{"compound": "AlGaCu2SeS3", "space_group": "No. 1", "method": "AMSET without the carriers' screening of phonons (r2SCAN's bands fitted to HSE06's, with spin-orbit coupling)", "μh (AMSET, 600 K) [cm2/V·s]": 16, "maximum p-type power factor at 600 K from AMSET [μW/(cm K²)]": 17.1, "S (AMSET, p = 10¹⁹ cm⁻³, T = 600 K) [μV/K]": 448, "peak p-type ZT at 600 K with an assumed lattice thermal conductivity": 0.58, "second-best-axis μp at 600 K computed with AMSET [cm2/V·s]": 14, "1/τ_POP (holes, pure crystal, 600 K) [per ps]": 103.6}
{"compound": "GeAsSe", "space_group": "No. 52", "method": "AMSET without the carriers' screening of phonons (r2SCAN's bands fitted to HSE06's, with spin-orbit coupling)", "μh (AMSET, 600 K) [cm2/V·s]": 4, "maximum p-type power factor at 600 K from AMSET [μW/(cm K²)]": 8.1, "S (AMSET, p = 10¹⁹ cm⁻³, T = 600 K) [μV/K]": 545, "peak p-type ZT at 600 K with an assumed lattice thermal conductivity": 0.42, "second-best-axis μp at 600 K computed with AMSET [cm2/V·s]": 4, "1/τ_POP (holes, pure crystal, 600 K) [per ps]": 170.6}
{"compound": "wurtz-stannite CdCu2SiSe4", "method": "AMSET without the carriers' screening of phonons (r2SCAN's bands fitted to HSE06's, with spin-orbit coupling)", "μh (AMSET, 600 K) [cm2/V·s]": 16, "maximum p-type power factor at 600 K from AMSET [μW/(cm K²)]": 11.2, "S (AMSET, p = 10¹⁹ cm⁻³, T = 600 K) [μV/K]": 396, "peak p-type ZT at 600 K with an assumed lattice thermal conductivity": 0.42, "second-best-axis μp at 600 K computed with AMSET [cm2/V·s]": 11, "1/τ_POP (holes, pure crystal, 600 K) [per ps]": 120.2}
{"compound": "Ge2SiSe6", "space_group": "C2/c", "method": "AMSET without the carriers' screening of phonons (r2SCAN's bands fitted to HSE06's, with spin-orbit coupling)", "μh (AMSET, 600 K) [cm2/V·s]": 3, "maximum p-type power factor at 600 K from AMSET [μW/(cm K²)]": 3.4, "S (AMSET, p = 10¹⁹ cm⁻³, T = 600 K) [μV/K]": 466, "peak p-type ZT at 600 K with an assumed lattice thermal conductivity": 0.19, "second-best-axis μp at 600 K computed with AMSET [cm2/V·s]": 4, "1/τ_POP (holes, pure crystal, 600 K) [per ps]": 228.4}
{"compound": "hexagonal LiI", "method": "AMSET without the carriers' screening of phonons (r2SCAN's bands fitted to HSE06's, with spin-orbit coupling)", "μh (AMSET, 600 K) [cm2/V·s]": 3, "maximum p-type power factor at 600 K from AMSET [μW/(cm K²)]": 4.5, "S (AMSET, p = 10¹⁹ cm⁻³, T = 600 K) [μV/K]": 478, "peak p-type ZT at 600 K with an assumed lattice thermal conductivity": 0.23, "second-best-axis μp at 600 K computed with AMSET [cm2/V·s]": 3, "1/τ_POP (holes, pure crystal, 600 K) [per ps]": 345.2}
{"compound": "TaSr3As3O", "space_group": "No. 62", "method": "AMSET without the carriers' screening of phonons (r2SCAN's bands fitted to HSE06's, with spin-orbit coupling)", "μh (AMSET, 600 K) [cm2/V·s]": 4, "maximum p-type power factor at 600 K from AMSET [μW/(cm K²)]": 2.0, "S (AMSET, p = 10¹⁹ cm⁻³, T = 600 K) [μV/K]": 387, "peak p-type ZT at 600 K with an assumed lattice thermal conductivity": 0.12, "second-best-axis μp at 600 K computed with AMSET [cm2/V·s]": 6, "1/τ_POP (holes, pure crystal, 600 K) [per ps]": 317.6}